Formula; Case; Functional; Remark; Effective barrier for the overall process, ZPE not included [eV]; Zero-point vibrational energy (ZPVE) correction to the barrier height [eV]; Prefactor of the rate constant at 300 °C [s⁻¹]
oxygen outdiffusion at the ruthenium (10-11) surface; 1.5 O atoms/nm², from its most stable site up to 2.15 Å deep to that on the surface; rev-vdW-DF2; this method missed its lab check; 0.08; -0.05; 1.2e+13